{"compound": "AuCu₅Cl₆", "space_group": "P3m1", "method": "DFT-PBE", "remark": "doubtful: it includes the strain energy of another functional's geometry", "formation energy [eV per atom]": -0.30}
{"compound": "AsGaN₂", "space_group": "P3m1", "method": "DFT (LDA)", "remark": "doubtful: it includes the strain energy of another functional's geometry", "formation energy [eV per atom]": 0.15}
{"compound": "In2Sc4AlN7", "space_group": "Imm2", "method": "DFT-PBE", "formation energy [eV per atom]": -1.09}
{"compound": "PbGa₂O₄", "space_group": "Ama2", "method": "DFT-PBE", "remark": "doubtful: it includes the strain energy of another functional's geometry", "formation energy [eV per atom]": -1.61}